First-principles data

AlTaPt2 (Pmm2) was studied in PET-OMAD-S (machine-learned potential), where its lowest q = 0 optical phonon frequency ν_opt (minus sign if imaginary) equals 62.83 cm^-1. LaSiAl (P63/mmc) was studied in PBEsol, where its formation energy per atom equals -0.68 eV per atom. Within rVV10, NbHfN₂ (No. 187) (3/3 superlattice) is found to have a mean atomic volume of 11.6 Å3/atom. Pt₂Ir₃La (No. 191) was studied in HSE06, where its mean density of states in a window of roughly ±0.2 eV centred on EF equals 0.547 states/eV per atom.